Computed values

At the rev-vdW-DF2 level, V3Te2Se4 (Cm) (-2% uniaxial strain along [010]) shows a V/N of 21.1 A^3/atom.

At the r²SCAN+D3(BJ) level, C2H6Zn (P21/c) (at 3 GPa) shows a V/N of 7.8 A^3/atom.

According to mBEEF, IrCoPbO6 (P-31m) (remark: doubtful: it includes the strain energy of another functional's geometry) has an enthalpy of formation of -0.95 eV per atom.

According to GGA-PBEsol, trigonal BaZrPd₂Sb₂ (No. 164) (+3% biaxial strain in the (0001) plane, other dimensions held) has an electronic density of states near the Fermi level (within about 0.2 eV) of 0.586 states/eV per atom, an E_strain of 28.20 meV per atom and a mean in-plane normal stress in the tension-positive convention of 5.784 GPa.

At the r²SCAN level, orthorhombic Ta₆CAs₅ (No. 38) shows an enthalpy of formation of -0.02 eV per atom.

At the r²SCAN level, triclinic MgCdHg₂Se₄ (No. 2) (-2.4% biaxial strain in the (010) plane) shows an average electron effective mass of 0.32 mₑ.

According to rev-vdW-DF2, rhombohedral C₃H₁₂AlN (No. 160) (on the lattice of C3H12GaN) has a calculated minimum direct band gap of 5.404 eV.

According to HSE, tetragonal Pb₂Mg₂SSe₃ (No. 99) (-1.5% biaxial strain in the (110) plane) has a calculated minimum direct band gap of 1.524 eV, an E_strain of 4.714 meV per atom and a mean in-plane normal stress in the tension-positive convention of -2.091 GPa.

At the r²SCAN+rVV10 level, SnCdSeTe (P63mc) shows an enthalpy of formation of -0.34 eV per atom.

According to HSE, orthorhombic TiWMoCo (No. 44) has an electronic density of states near the Fermi level (within about 0.2 eV) of 0.564 states/eV per atom, a spin polarisation near the Fermi level of 28.21 % and a largest local magnetic moment (spin contribution) of 1.938 μ_B.

At the r²SCAN+D3(BJ)-ATM level, monoclinic C₁₈Br₂F₁₀N₂S₂ (No. 14) (at 4 GPa) shows a calculated minimum direct band gap of 1.915 eV.

At the GGA-PBEsol level, rhombohedral BaFeCoP₂O₈ (No. 146) shows an enthalpy of formation of -2.18 eV per atom.

According to GGA-PBEsol, orthorhombic Ca₂Zn₄AlSi₃ (No. 21) has a calculated band gap Eg of 0.00 eV.

According to DFT-LDA, trigonal Zr₃SSe₃Te₂ (No. 156) (-1.2% biaxial strain in the (0001) plane) has an electronic density of states near the Fermi level (within about 0.2 eV) of 0.260 states/eV per atom.

According to DD-RSH-CAM, RbAuF6 (R-3) has a calculated band gap Eg of 8.58 eV.

According to MACE-MPA-0+D3(BJ) (machine-learned potential), monoclinic MgCdHg₄Se₂Te₄ (No. 5) (remark: doubtful: it relaxed to a cell whose proportions differ from the given one's by over 8%) has an enthalpy of formation of -0.26 eV per atom.